1. bcc Mo(110) / Mo-terminated A15 Mo3Si(001) junction, listed from the bottom up, matched at 20:6 surface cells, strained by up to 2%, each crystal's close-packed rows turned from the last one's by 10°: DFT-r2SCAN (remark: an idealized interface; the two crystals' first layers interlock; a layer is distorted or partly rebuilt) interlayer spacing (between the lower Mo and the upper Mo3Si) 0.31 Å